Simulation summary

According to DFT (PBEsol), Al2Cu [Immm] has a calculated band gap of 0.00 eV. In experiments on Al2Cu (Al2Cu type, I4/mcm), the band gap is 0 eV (a metal, no gap).